DFT results

r²SCAN+rVV10 predicts that tetrakis(dimethylamido)hafnium adsorbed on a full inhibitor layer of bis(dimethylamino)dimethylsilane (bound by SiMe2(NMe2)2 → SiC4H12N* + C2H6N*; 1.1 per nm²), less one molecule per cell, on bare TiN(100) (1.78 nm² cell) has a shortest distance from the molecule's N to the surface's Ti of 2.29 Å, a shortest distance from the molecule's Hf to the surface's N of 2.29 Å, a height of the precursor's Hf above the undisturbed layer's top heavy atom of -0.5 Å and a net Bader charge of the adsorbed molecule of -0.21 e.
r²SCAN+rVV10 predicts that pyridine adsorbed on amorphous TiO2 with 4.1 OH per 100 Å² of surface (1.46 nm² cell) (remark: one patch of a glass that a learned potential made) has a shortest distance from the molecule's N to the surface's Ti of 2.25 Å and a net Bader charge of the adsorbed molecule of 0.12 e.